First-principles data

Formula  Symmetry  System  Method  Remark  Result
ZnIn2Te3Se  P1  Te on Se's site, in the growth that favours it most  r2SCAN+rVV10 with HSE06 band edges  -  formation energy with Fermi level at valence band top (charge 0) -0.02 eV
tetragonal MgZn<sub>3</sub>Se<sub>4</sub>  I-42m, tetragonal  (001) surface plane, terminated by a half layer of Zn, with 2 Se beneath  r2SCAN  -  outer atoms move out from slab middle (Zn) -1.20 Å
monoclinic BaGeSiS<sub>4</sub>  P2<sub>1</sub>/m, monoclinic  (10-1) surface plane, S-terminated, with Ba beneath  r2SCAN+rVV10  -  surface energy 0.28 J/m2
tetragonal BaCu<sub>2</sub>O<sub>2</sub>  I4<sub>1</sub>/amd, tetragonal  vacant oxygen site (Va<sub>O</sub>)  r2SCAN with HSE06 band edges  further charges may be stable  transition level above valence band (+1/0) 0.90 eV; transition level below conduction band (+1/0) 1.69 eV
monoclinic Cu<sub>2</sub>CdGeTeS<sub>3</sub>  Cm, monoclinic  promethium atom occupying a cadmium lattice site (Pm<sub>Cd</sub>)  HSE06  4f levels left out  transition level above valence band (+1/0) 1.19 eV; transition level below conduction band (+1/0) 0.01 eV
hexagonal Bi<sub>2</sub>Si<sub>3</sub>O<sub>9</sub>  P6<sub>3</sub>/m, hexagonal  lead atom occupying a bismuth lattice site (Pb<sub>Bi</sub>)  DD-RSH-CAM  -  transition level above valence band (+1/0) 1.45 eV; transition level below conduction band (+1/0) 5.19 eV; transition level above valence band (0/-1) 1.95 eV; transition level below conduction band (0/-1) 4.68 eV
4H-SiC  P63mc  F on C's site next to interstitial N  HSE06  F_C–N_i can rearrange into a lower defect; N_i can rearrange into a lower defect  binding energy (positive if they attract) (Fermi level at mid-gap) 4.04 eV; binding energy (positive if they attract) (Fermi level at the conduction band's bottom) 2.55 eV; binding energy (positive if they attract) (between neutral defects) 3.76 eV
monoclinic Gd<sub>2</sub>W<sub>4</sub>O<sub>15</sub>  P2<sub>1</sub>/c, monoclinic  (001) surface plane, O-terminated, with Gd and O beneath  r2SCAN  -  surface energy 0.89 J/m2
β-Ga2O3  C2/m  Hf on Ga's site next to S on O's site  HSE06  Hf_Ga–S_O(+5) may not be converged; the host may rearrange around Hf_Ga–S_O(+5); S_O(+4) may not be converged; the host may rearrange around S_O(+4)  binding energy (positive if they attract) (Fermi level at the host's own trapped hole's level) -1.62 eV
monoclinic Y<sub>6</sub>PtS<sub>5</sub>  C2/m, monoclinic  (10-1) surface plane, Y<sub>6</sub>PtS<sub>5</sub>-terminated, with Y<sub>6</sub>PtS<sub>5</sub> beneath  r2SCAN  -  work function 2.73 eV
AlN (aluminum nitride)  -  hafnium–magnesium complex (Hf<sub>Al</sub>–Mg<sub>Al</sub>)  PBE0  -  binding energy (positive if they attract) (Hf_Al(+1) + Mg_Al(0) → Hf_Al–Mg_Al(+1)) 0.17 eV; binding energy (positive if they attract) (Hf_Al(+1) + Mg_Al(-1) → Hf_Al–Mg_Al(0)) 0.62 eV; binding energy (positive if they attract) (Hf_Al(0) + Mg_Al(-1) → Hf_Al–Mg_Al(-1)) 0.18 eV
monoclinic Ag<sub>2</sub>B<sub>2</sub>SeS<sub>3</sub>  C2, monoclinic  (30-1) surface plane, S-terminated, with Ag<sub>2</sub>B<sub>2</sub>SeS beneath, from the bulk band edges  HSE06  -  ionization energy 6.04 eV